Simulation summary

V9Cu (Cmmm) by GAM => density of states N(E) averaged over approximately EF ± 0.2 eV 1.629 states/eV per atom
ScVO3 (Pnma), uniaxial strain ∥ [010]: +0.5% by r²SCAN+D3(BJ)-ATM => magnetic moment 0.40 Bohr magnetons per atom
B6P5As (Cm) by PET-MAD-S 1.6 (machine-learned potential) => ΔEf -0.42 eV per atom
Mn2CoPd9 (P4/mmm) by BEEF-vdW => volume per atom 15.3 A^3/atom
ramsdellite titanium(IV) oxide (Pnma) by HSE06 => largest Ti–ligand distance in the first coordination shell 2.064 Å
chromium(II) pyrophosphate (Cr2P2O7) (P21/c) by PBEsol => ΔEf -1.97 eV per atom
C22H10Cl4N2 (P-1), under 3 GPa pressure by optB88-vdW (remark: doubtful) => harmonic mean of the directional hole effective masses 1.837 m0
Ag4SnSb (P4mm) by PBEsol => compression modulus 89 GPa
W2RuCo3 (R-3m) by SCAN => density of states N(E) averaged over approximately EF ± 0.2 eV 0.832 states/eV per atom, DOS spin polarization near EF -17.39 %, highest spin magnetic moment among all atomic sites 1.638 Bohr magnetons
Ca4TiN4 (P-1), uniaxial strain ∥ [001]: -3% by r²SCANh => computed Eg^dir 2.693 eV
InCu2SnBi (C2/m) by MACE-MPA-0 (machine-learned potential) (remark: without LO-TO splitting) => ω_max(Γ) 168 cm^-1
AlMn (P4/mmm) by MS2 (remark: not the ground state) => ΔEf -0.14 eV per atom [experiment: AlMn (phase not stated): formation enthalpy = -43.4 kJ/mol]
LaSr3Pd (I4mm) by WC => density of states N(E) averaged over approximately EF ± 0.2 eV 1.055 states/eV per atom
ScHOSe (P21/m) by SevenNet-0 (machine-learned potential) => volume per atom 14.6 A^3/atom
Zr5Al2Ge3 (R-3m) by r²SCAN => ΔEf -0.52 eV per atom
CaAg4P2 (Cmmm) by r²SCAN => ΔEf -0.35 eV per atom